Simulation summary

When intermetallic Ta<sub>4</sub>Nb<sub>3</sub> [#191] is calculated with r2SCAN, the average volume per atom is 18.4 A^3/atom.